Calculated properties

- NbSiC2 (P3m1, no. 156): DFT (PBEsol) cell volume per atom 12 Å^3/atom
- KCaCO3F (P-6m2, no. 187), (0001) plane strained biaxially by -1%: revTPSS effective mass of electrons 0.61 m0